Computed values

compound & symmetry & method & remark & result & expt. \\
\hline
Ag2HgSiOTe3 & Cm & hybrid DFT (HSE06) & - & theoretical density 6.077 g/cm3; mean nearest-neighbor separation 2.292 angstrom; a-axis lattice constant 9.394 angstrom; unit cell dimension b 8.570 angstrom; c 7.159 angstrom; interaxial angle β in the conventional cell 126.9 ° & - \\
Fe$_{2}$Co intermetallic & #63 & DFT-PBEsol & - & theoretical density 8.602 g/cm3; mean nearest-neighbor separation 2.417 angstrom; a-axis lattice constant 3.954 angstrom; unit cell dimension b 11.92 angstrom; c 2.795 angstrom; mean distance between the cobalt site and the 12 closest atoms 2.550 angstrom & - \\
La$_{4}$In$_{5}$Se$_{13}$ (lanthanum indium selenide) & #55 & DFT (r2SCAN) & - & theoretical density 5.988 g/cm3; mean nearest-neighbor separation 2.765 angstrom; a-axis lattice constant 12.58 angstrom; unit cell dimension b 22.75 angstrom; c 4.178 angstrom; mean first-shell distance ⟨R⟩ for the Se site 2.921 angstrom & - \\
FeMg2Al3Ga3 & P-62m & DFT-PBEsol & - & theoretical density 4.282 g/cm3; mean nearest-neighbor separation 2.597 angstrom; a-axis lattice constant 7.539 angstrom; c 3.109 angstrom; mean distance between the magnesium site and the 9 closest atoms 2.904 angstrom & - \\
CrTiF6 & R-3 & DFT-PBEsol & - & theoretical density 3.497 g/cm3; mean nearest-neighbor separation 1.926 angstrom; a-axis lattice constant 5.100 angstrom; c 13.52 angstrom; mean distance between the titanium site and the 6 closest atoms 1.921 angstrom & - \\
BaHfPd$_{2}$Sb$_{2}$ (barium hafnium palladium antimonide) & #164 & DFT (r2SCAN) & - & theoretical density 8.650 g/cm3; mean nearest-neighbor separation 2.880 angstrom; a-axis lattice constant 4.550 angstrom; c 8.268 angstrom; mean distance between the hafnium site and the 12 closest atoms 3.023 angstrom & - \\
GdNiSn$_{4}$Ge$_{2}$ (gadolinium nickel tin germanide) & #166 & DFT-PBEsol & - & theoretical density 7.543 g/cm3; mean nearest-neighbor separation 2.750 angstrom; a-axis lattice constant 4.604 angstrom; c 30.08 angstrom; mean first-shell distance ⟨R⟩ for the Sn site 2.927 angstrom & - \\
C$_{3}$SiSn$_{4}$ & #160 & DFT (r2SCAN) & - & theoretical density 6.185 g/cm3; mean nearest-neighbor separation 2.114 angstrom; a-axis lattice constant 3.113 angstrom; c 51.72 angstrom; mean first-shell distance ⟨R⟩ for the Sn site 2.572 angstrom & - \\
FeNi$_{5}$Au$_{2}$N$_{2}$ (iron nickel gold nitride) & #139 & DFT (r2SCAN) & - & theoretical density 11.47 g/cm3; mean nearest-neighbor separation 2.063 angstrom; a-axis lattice constant 5.395 angstrom; c 7.672 angstrom; mean distance between the nickel site and the 2 closest atoms 1.903 angstrom & - \\
Cu3RuF7 & Cm & DFT-PBEsol & - & theoretical density 5.035 g/cm3; mean nearest-neighbor separation 1.984 angstrom; a-axis lattice constant 9.361 angstrom; unit cell dimension b 6.370 angstrom; c 6.590 angstrom; interaxial angle β in the conventional cell 134.5 ° & - \\
As$_{3}$Nb$_{4}$Sb$_{3}$Ta$_{2}$ & #8 & DFT (r2SCAN) & - & theoretical density 9.448 g/cm3; mean nearest-neighbor separation 2.667 angstrom; a-axis lattice constant 12.65 angstrom; unit cell dimension b 3.551 angstrom; c 10.80 angstrom; interaxial angle β in the conventional cell 106.6 ° & - \\
bcc antimony & - & DFT (r2SCAN) & - & theoretical density 7.527 g/cm3; mean nearest-neighbor separation 3.268 angstrom; a-axis lattice constant 3.773 angstrom; mean distance between the antimony site and the 8 closest atoms 3.268 angstrom & Sb (hexagonal, R-3m): density 6.69 g/cm³ (293 K) \\
MgZnTe2 & Pm & DFT (r2SCAN) & - & theoretical density 4.601 g/cm3; mean nearest-neighbor separation 2.684 angstrom; a-axis lattice constant 7.290 angstrom; unit cell dimension b 8.877 angstrom; c 7.693 angstrom; interaxial angle β in the conventional cell 90.01 ° & - \\
InTaNi$_{2}$ intermetallic & #123 & DFT (r2SCAN) & - & theoretical density 11.45 g/cm3; mean nearest-neighbor separation 2.636 angstrom; a-axis lattice constant 3.134 angstrom; c 6.100 angstrom; mean distance between the indium site and the 8 closest atoms 2.814 angstrom & - \\
ordered Mg$_{0.4}$Hg$_{0.2}$Zn$_{0.4}$Te & #160 & DFT (r2SCAN) & - & theoretical density 5.290 g/cm3; mean nearest-neighbor separation 2.718 angstrom; a-axis lattice constant 4.484 angstrom; c 55.05 angstrom; mean distance between the magnesium site and the 4 closest atoms 2.774 angstrom & - \\
ordered HgMn$_{3}$S$_{3.5}$Se$_{0.5}$ & #156 & DFT (r2SCAN) & not the ground state & theoretical density 4.529 g/cm3; mean nearest-neighbor separation 2.455 angstrom; a-axis lattice constant 4.079 angstrom; c 26.31 angstrom; mean distance between the manganese site and the 4 closest atoms 2.464 angstrom & - \\
LaZr2Ge & Cmcm & DFT (r2SCAN) & - & theoretical density 6.453 g/cm3; mean nearest-neighbor separation 3.056 angstrom; a-axis lattice constant 4.319 angstrom; unit cell dimension b 21.63 angstrom; c 4.342 angstrom; mean distance between the germanium site and the 9 closest atoms 3.135 angstrom & - \\
Ir$_{8}$Pt intermetallic & #139 & DFT (r2SCAN) & - & theoretical density 22.32 g/cm3; mean nearest-neighbor separation 2.687 angstrom; a-axis lattice constant 8.180 angstrom; c 3.853 angstrom; mean distance between the platinum site and the 12 closest atoms 2.750 angstrom & - \\
Hf15Co & Cmmm & DFT-PBEsol & - & theoretical density 13.74 g/cm3; mean nearest-neighbor separation 2.883 angstrom; a-axis lattice constant 7.293 angstrom; unit cell dimension b 9.602 angstrom; c 9.442 angstrom; mean distance between the hafnium site and the 8 closest atoms 3.012 angstrom & - \\
Cu3Si & Fm-3m & DFT (r2SCAN) & - & theoretical density 7.773 g/cm3; mean nearest-neighbor separation 2.476 angstrom; a-axis lattice constant 5.718 angstrom; mean distance between the copper site and the 8 closest atoms 2.476 angstrom & - \\
BeK$_{2}$F$_{4}$ (beryllium potassium fluoride) & #121 & DFT (r2SCAN) & - & theoretical density 2.251 g/cm3; mean nearest-neighbor separation 1.847 angstrom; a-axis lattice constant 6.191 angstrom; c 6.283 angstrom; mean distance between the potassium site and the 4 closest atoms 2.548 angstrom & - \\
LiZr$_{4}$TiGe$_{4}$ (lithium zirconium titanium germanide) & #83 & DFT (r2SCAN) & - & theoretical density 6.401 g/cm3; mean nearest-neighbor separation 2.648 angstrom; a-axis lattice constant 6.926 angstrom; c 3.841 angstrom; mean distance between the lithium site and the 4 closest atoms 2.759 angstrom & - \\
In3GaP2Bi2 & Amm2 & DFT (r2SCAN) & - & theoretical density 6.162 g/cm3; mean nearest-neighbor separation 2.605 angstrom; a-axis lattice constant 4.351 angstrom; unit cell dimension b 8.800 angstrom; c 12.59 angstrom; mean distance between the bismuth site and the 4 closest atoms 2.817 angstrom & - \\
ScCa2TaO6 & Fm-3m & hybrid DFT (HSE06) & - & theoretical density 5.193 g/cm3; mean nearest-neighbor separation 2.143 angstrom; a-axis lattice constant 8.011 angstrom; mean distance between the calcium site and the 12 closest atoms 2.833 angstrom & - \\